Calculated properties

r2SCAN+rVV10 run on monoclinic HfO₂, space group P21/c, clamped to the polar phase's (101) plane at -2% biaxial strain, in its own lowest orientation (remark: the monoclinic phase is strongly distorted) finished: mean atomic charge of Hf from Bader analysis = 2.73 e, mean atomic charge of O from Bader analysis = -1.37 e